Computed values

Ni3Si [Pm-3m], Br_i diffusion, Br kicks out a host Si in its rest configuration, highest-energy saddle point for 3D diffusion, 6×Ni and 1×Si around Br, displaced host Ni | DFT (r2SCAN) (remark: rough, from a coarse k-mesh) | relaxation volume 32.8 Å³
zinc-blende GaAs [F-43m], Se on As's site next to a vacancy of Ga, in its lowest form at each charge | DFT (r2SCAN) | relaxation volume (charge -1, Fermi level at the valence band top) -12.4 Å³ | relaxation volume (charge -1, Fermi level at the conduction band bottom) -30.1 Å³ | slope of the formation energy with tensile biaxial strain in the (001) plane (charge -1, Fermi level at the valence band top, minimum over orientations) 41 meV/% | slope of the formation energy with tensile biaxial strain in the (001) plane (charge -1, Fermi level at the valence band top, maximum over orientations) 76 meV/% | slope of the formation energy with tensile strain under uniaxial stress along [110] (charge -1, Fermi level at the valence band top, minimum over orientations) 11 meV/% | slope of the formation energy with tensile strain under uniaxial stress along [110] (charge -1, Fermi level at the valence band top, maximum over orientations) 62 meV/%
Ge, nearest-neighbor Si_Ge–O_i pair, ground-state structure at each charge state q | hybrid DFT (HSE06) | relaxation volume (charge 0) 11.2 Å³ | slope of the formation energy with tensile biaxial strain in the (001) plane (charge 0, minimum over orientations) -69 meV/% | slope of the formation energy with tensile biaxial strain in the (001) plane (charge 0, maximum over orientations) -64 meV/% | slope of the formation energy with tensile strain under uniaxial stress along [110] (charge 0, minimum over orientations) -79 meV/% | slope of the formation energy with tensile strain under uniaxial stress along [110] (charge 0, maximum over orientations) 11 meV/%
monoclinic Ga2O3, nearest-neighbor C_O–S_O pair, ground-state structure at each charge state q | DD-r2SCAN (remark: not checked against measurements) | relaxation volume (charge 0) 15.6 Å³ | slope of the formation energy with tensile biaxial strain in the (001) plane (charge 0) -409 meV/% | slope of the formation energy with tensile strain under uniaxial stress along [100] (charge 0) -113 meV/%
α-quartz SiO2, nearest-neighbor V_O–V_Si pair, ground-state structure at each charge state q | HSEsol (remark: depends on the cell's size; not checked against measurements) | relaxation volume (charge 0) -35.2 Å³ | slope of the formation energy with tensile biaxial strain in the (001) plane (charge 0) -66 meV/% | slope of the formation energy with tensile strain under uniaxial stress along [100] (charge 0, minimum over orientations) -111 meV/% | slope of the formation energy with tensile strain under uniaxial stress along [100] (charge 0, maximum over orientations) 91 meV/%
4H-SiC, nearest-neighbor Al_Si–Be_Si pair, ground-state structure at each charge state q | DFT (r2SCAN) (remark: the pair may not be bound; not checked against measurements) | relaxation volume (charge -2, Fermi level at the valence band top) 3.5 Å³ | relaxation volume (charge -2, Fermi level at the conduction band bottom) 2.7 Å³ | slope of the formation energy with tensile biaxial strain in the (001) plane (charge -2, Fermi level at the valence band top) -32 meV/% | slope of the formation energy with tensile strain under uniaxial stress along [100] (charge -2, Fermi level at the valence band top, minimum over orientations) -28 meV/% | slope of the formation energy with tensile strain under uniaxial stress along [100] (charge -2, Fermi level at the valence band top, maximum over orientations) -6 meV/%
rhombohedral LaAlO3 [R-3c], nearest-neighbor Sr_La–H_i pair, ground-state structure at each charge state q | hybrid DFT (HSE06) (remark: rough, as the host's stress is far from linear; the pair may not be bound; not checked against measurements) | relaxation volume (charge -2, Fermi level at the valence band top) 7.1 Å³ | relaxation volume (charge -2, Fermi level at the conduction band bottom) 10.1 Å³ | slope of the formation energy with tensile biaxial strain in the (001) plane (charge -2, Fermi level at the valence band top) -43 meV/% | slope of the formation energy with tensile strain under uniaxial stress along [100] (charge -2, Fermi level at the valence band top, minimum over orientations) -155 meV/% | slope of the formation energy with tensile strain under uniaxial stress along [100] (charge -2, Fermi level at the valence band top, maximum over orientations) 80 meV/%
theta-Al2O3, point defect Fe_i, lowest-energy structure on the migration pathway | DFT (r2SCAN) (remark: a rival form or path lies close; not checked against measurements) | relaxation volume (charge +3, Fermi level at the valence band top) 16.4 Å³ | relaxation volume (charge +3, Fermi level at the conduction band bottom) 38.0 Å³
CuAu-I ordered InGaAs2 [P-4m2], nearest-neighbor Be_Ga–H_i pair, ordered alloy, lowest-energy configuration for each charge state | hybrid DFT (HSE06) (remark: not checked against measurements) | relaxation volume (charge 0) -0.5 Å³ | slope of the formation energy with tensile biaxial strain in the (001) plane (charge 0) -11 meV/% | slope of the formation energy with tensile strain under uniaxial stress along [100] of the tetragonal cell (charge 0, minimum over orientations) -28 meV/% | slope of the formation energy with tensile strain under uniaxial stress along [100] of the tetragonal cell (charge 0, maximum over orientations) 18 meV/%
hexagonal La2O3, point defect Pd_i, lowest-energy structure on the migration pathway | DFT (PBEsol) (remark: a rival form or path lies close; not checked against measurements) | relaxation volume (charge 0) 25.5 Å³
Si, nearest-neighbor Pt_Si–H_i pair, ground-state structure at each charge state q | DFT (r2SCAN) (remark: the spin is unsure) | relaxation volume (charge -1, Fermi level at the valence band top) 0.9 Å³ | relaxation volume (charge -1, Fermi level at the conduction band bottom) 3.7 Å³ | slope of the formation energy with tensile biaxial strain in the (001) plane (charge -1, Fermi level at the valence band top, minimum over orientations) -49 meV/% | slope of the formation energy with tensile biaxial strain in the (001) plane (charge -1, Fermi level at the valence band top, maximum over orientations) 71 meV/% | slope of the formation energy with tensile strain under uniaxial stress along [110] (charge -1, Fermi level at the valence band top, minimum over orientations) -57 meV/% | slope of the formation energy with tensile strain under uniaxial stress along [110] (charge -1, Fermi level at the valence band top, maximum over orientations) 94 meV/%
cubic Sc2O3 [Ia-3], point defect H_i, lowest-energy structure on the migration pathway | DFT (r2SCAN) (remark: a rival form or path lies close; not checked against measurements) | relaxation volume (charge -1, Fermi level at the valence band top) 3.6 Å³ | relaxation volume (charge -1, Fermi level at the conduction band bottom) 2.2 Å³